First-principles data

r2SCAN run on Ba2CuAgC [P4/mmm, tetragonal] finished: density of states within about 0.2 eV of the Fermi level = 0.431 states/eV per atom, Drude plasma energy (mean over directions) = 2.868 eV, Drude plasma energy (in the basal plane) = 2.513 eV, Drude plasma energy (along c) = 3.470 eV, resistivity times mean free path, ρλ (mean over directions) = 28.12 10⁻¹⁶ Ω m², resistivity times mean free path, ρλ (in the basal plane) = 36.93 10⁻¹⁶ Ω m²
TPSS run on Ni3PtN [Pm-3m, cubic] finished: density of states within about 0.2 eV of the Fermi level = 1.366 states/eV per atom
HSE06 run on TaRu5 [Cmmm, orthorhombic] finished: density of states within about 0.2 eV of the Fermi level = 0.703 states/eV per atom, shear modulus (Hill average) = 153.8 GPa, Young's modulus (Hill average) = 397.3 GPa, Poisson's ratio (Hill average) = 0.291, longitudinal speed of sound in a polycrystal = 6.216 km/s, transverse speed of sound in a polycrystal = 3.374 km/s
optB88-vdW run on Zr2V3Ir [R-3m, rhombohedral] finished: density of states within about 0.2 eV of the Fermi level = 0.750 states/eV per atom
PBEsol run on Mo2PtNi [Pmm2] finished: density of states within about 0.2 eV of the Fermi level = 0.808 states/eV per atom, mean Fermi velocity = 3.332 10⁵ m/s, shear modulus (Hill average) = 126.8 GPa, Young's modulus (Hill average) = 331.2 GPa, Drude plasma energy (mean over directions) = 4.984 eV, resistivity times mean free path, ρλ (mean over directions) = 8.894 10⁻¹⁶ Ω m²
PBEsol run on MgWRu2 [P4/mmm, tetragonal] finished: density of states within about 0.2 eV of the Fermi level = 0.382 states/eV per atom, mean Fermi velocity = 4.292 10⁵ m/s, shear modulus (Hill average) = 103.2 GPa, Young's modulus (Hill average) = 262.2 GPa, elastic constant C11 = 335.5 GPa, elastic constant C12 = 168.6 GPa
r2SCAN run on Nd3PbN [Pm-3m, cubic] finished: density of states within about 0.2 eV of the Fermi level = 2.852 states/eV per atom, spin polarisation near the Fermi level = 99.07 %, largest spin moment on one atom = 3.356 μB
r2SCAN run on ZrCuAg [I4mm, tetragonal] finished: density of states within about 0.2 eV of the Fermi level = 0.509 states/eV per atom, mean Fermi velocity = 2.761 10⁵ m/s, Drude plasma energy (mean over directions) = 2.618 eV, Drude plasma energy (in the basal plane) = 2.966 eV, Drude plasma energy (along c) = 1.725 eV, resistivity times mean free path, ρλ (mean over directions) = 23.86 10⁻¹⁶ Ω m²
PBEsol run on In5PSb4 [R3m] finished: density of states within about 0.2 eV of the Fermi level = 0.047 states/eV per atom, shear modulus (Hill average) = 21.34 GPa, Young's modulus (Hill average) = 55.42 GPa, elastic constant C11 = 77.36 GPa, elastic constant C12 = 31.96 GPa, elastic constant C13 = 26.97 GPa
AM05+U run on rhombohedral LaCuO3, -1.5% biaxial strain in the (10-10) plane finished: density of states within about 0.2 eV of the Fermi level = 0.293 states/eV per atom
PBEsol run on antiperovskite Mn3PtN [Pm-3m, cubic] (remark: not the ground state) finished: density of states within about 0.2 eV of the Fermi level = 1.225 states/eV per atom, spin polarisation near the Fermi level = 25.83 %, largest spin moment on one atom = 2.190 μB
TM run on LuCu4Ga [Cmmm, orthorhombic] finished: density of states within about 0.2 eV of the Fermi level = 0.462 states/eV per atom